Computed values

Task: estimate the DFT (r2SCAN) result for MgInTiS4 (Imma) (remark: has imaginary modes; may be too low, without LO-TO splitting).
Answer: highest lattice vibrational frequency 387 cm⁻¹

Task: estimate the DFT (r2SCAN) result for Mn3AlB4 (Pmmm).
Answer: highest lattice vibrational frequency 887 cm⁻¹, first moment of the normalized phonon density of states 433 cm⁻¹, Θ_D from the first moment of the phonon DOS 830 K, largest phonon band gap 60 cm⁻¹, zero-point energy 80.5 meV per atom and gravimetric heat capacity at constant volume (298 K) 0.592 J/(g K)